Simulation summary

[r²SCAN] Pb2In(PO4)(P2O7) (space group P21/c): elastic tensor component C46 = 2.9 GPa
[r²SCAN] scandium zirconium germanide ScZr2Ge2 (space group P4/mbm): Sc 3d projected DOS at the Fermi level (states/eV per Sc atom) = 0.80, Zr 4d projected DOS at the Fermi level (states/eV per Zr atom) = 0.76, Ge 4s projected DOS at the Fermi level (states/eV per Ge atom) = 0.005, Ge 4p projected DOS at the Fermi level (states/eV per Ge atom) = 0.094
[r²SCAN] lanthanum hafnium nickel silicide LaHfNi2Si2 (space group P-3m1): formation energy per atom = -0.83 eV per atom
[r2SCAN + SOC] TiTeO3F2 (space group P21/m): valence-band spin-splitting energy = 0.00 meV, spin-splitting parameter α of the valence band = 0.00 eV Å, energy separation of the spin-split conduction bands = 0.00 meV, conduction-band spin-splitting constant α = 0.00 eV Å